DFT results

| Compound | Method | Remark | Binding energy of the free neutral atom to the sheet (positive if bound) [eV] |
|---|---|---|---|
| Na adatom on free-standing monolayer 2H-MoS<sub>2</sub> | HSE | depends on the cell's size; not checked against measurements | 1.24 |